First-principles data

Compound  Method  Hirshfeld charge q_W in reactant 1 [e]  H-H bond length (reacting bond, second reactant) [angstrom]  Mayer bond index of the reacting H–H bond of the second reactant
gas-phase addition reaction of WO2Cl2 with H2 giving WH(O)(OH)Cl2  ωB97X-D3(BJ)  0.78  0.76  1.00